First-principles data

gaseous InH2(iPr), name: dihydrido(isopropyl)indium by binary-encounter-Bethe (BEB) theory on Hartree-Fock orbitals with an ωB97M-V threshold (remark: not checked against measurements) => Maxwellian-averaged ionization rate coefficient at an electron temperature of 2 eV 4.1e-16 m³/s, Maxwellian-averaged ionization rate coefficient at an electron temperature of 3 eV 3e-15 m³/s, Maxwellian-averaged ionization rate coefficient at an electron temperature of 5 eV 1.9e-14 m³/s, Maxwellian-averaged ionization rate coefficient at an electron temperature of 10 eV 9.3e-14 m³/s
bare Cu(111) slab, reaction [C2H5S]* + Ru(tmm)(CO)3 → [C2H5S]Ru(tmm)(CO)2* + CO (Ru(tmm)(CO)3 = tricarbonyl(trimethylenemethane)ruthenium) at a full inhibitor layer of ethanethiol (bound by EtSH → C2H5S* + ½ H2; 6.1 per nm²), less one molecule per cell,, 1.48 nm² surface unit cell, gas-phase pressure of 10 Pa by transition-state theory on optB88-vdW//r2SCAN+rVV10 (remark: not checked against measurements; from a constrained structure, not a true saddle; with estimated vibrations) => Ea(from adsorbed state, 250 °C) in the Arrhenius rate law 1.95 eV, common logarithm of the forward reaction rate coefficient (per second, from the adsorbed state) at 250 °C -5.7, log10 of the rate constant of the reverse reaction in s⁻¹ at 250 °C 7.5, decadic logarithm of the reaction probability per incident molecule at 250 °C -17.7
Si–Si bond rupture on H₂O attack in aqueous medium (silicon represented by the cluster SiHF2–SiH3), associative route in pure H₂O, 3 explicit waters in addition to the reactants by DLPNO-CCSD(T)/CBS//B3LYP-D4 plus ωB97M-V/SMD solvation (remark: this method missed its lab check) => relative Gibbs energy of the pre-reactive complex (25 °C, separated reactants as zero) 21.9 kJ/mol, Gibbs free energy of the first transition state (Si-O bond formation and 2 H transfers) relative to the separated reactants at 25 °C 65.1 kJ/mol, G(adduct intermediate) − G(separated reactants) at 25 °C 38.5 kJ/mol, G_rel of TS2 (Si–Si scission + 3 H transfers, 25 °C, zero at isolated reactants) 100.3 kJ/mol, G(product complex) − G(separated reactants) at 25 °C -103.1 kJ/mol
F on O's site in amorphous In-Ga oxide (In:Ga = 1:2), at an O site originally bonded to Ga at 1.88 Å, Ga at 1.94 Å, Ga at 2.03 Å, Ga at 2.07 Å by HSE06 (remark: a learned potential made the glass; not checked against measurements; one site in one model) => reaction energy Er for occupying the vacant O site from ½F2 (charge state going from 0 to +1, electron chemical potential at the CBM, negative if downhill) -3.98 eV, reaction energy Er for occupying the vacant O site from ½F2 (charge state going from +2 to +1, electron chemical potential at the CBM, negative if downhill) -4.28 eV
In–P oxidation by Br2(aq) in InP modeled as the InCl2(H2O)-PH2 cluster, 3 extra explicit H2O, [etchant] = 1 M, multistep oxidation pathway by ωB97M-V/C-PCM//B3LYP-D4 (remark: this method missed its lab check; the vibrations don't confirm a saddle; includes the metal's uptake of water; the metal may hold too few waters) => free energy of the second transition state (In–P bond breaking) relative to the isolated reactants at 25 °C -155.2 kJ/mol
clean GaAs(001) with the β2(2×4) reconstruction, reaction 2 As (top layer) → As2(g) + a dimer vacancy (desorption of a group V dimer) at the two atoms of one dimer (bare As and bare As), first-layer dimer, supercell area 2.55 nm² by r2SCAN+rVV10 (remark: not checked against measurements; for the first to leave a perfect terrace) => energy of reaction to the separated products 3.56 eV
beta-Si3N4, complex formed by silicon-site phosphorus and silicon-site phosphorus, charge +1, spin 1/2, about C1 symmetry, nucleus: Si with 4 N at 1.73 to 1.76 Å, 2.94 Å from the atom with the most spin by PBEsol on HSE06 geometries (remark: this charge is never the stable one) => local spin population from Voronoi analysis 0.006 electrons
solid Sc(C7H9O2)3 (C7H9O2 has SMILES CC(=O)C1=C([O-])CCC1), hypothetical molecular crystal built by substitution into the Al analogue's structure, P21/c, 4 f.u. per primitive cell by r2SCAN-D4//rev-vdW-DF2 (remark: the same calculation in rev-vdW-DF2 missed its lab check on differences between like compounds) => sublimation energy excluding zero-point and thermal contributions 174.5 kJ/mol, latent heat of sublimation at 298 K, estimated by subtracting 2RT from the static energy 169.5 kJ/mol, DFT-D4 dispersion term in the electronic sublimation energy 104.3 kJ/mol